gaseous Zn(NiPr2) (name: (diisopropylamido)zinc) was studied in ωB97M-V without VV10//ωB97X-D3(BJ), where its dipole moment equals 0.19 D.